First-principles data

| formula | system | method | Bader charge of the reacting Ru atom at the transition state [e] | Bader charge of the reacting C atom at the transition state [e] | Bader charge of the reacting H atom at the transition state [e] |
|---|---|---|---|---|---|
| bare Ru(0001) | reaction CoCp(CO)2 → C7H4CoO2* + H* (by C-H scission; CoCp(CO)2 = dicarbonyl(cyclopentadienyl)cobalt) at a full inhibitor layer of butanethiol (bound by BuSH → C4H9S* + ½ H2; 5.7 per nm²), less one molecule per cell,, 1.57 nm² cell | r2SCAN+rVV10 | 0.11 | -0.20 | -0.01 |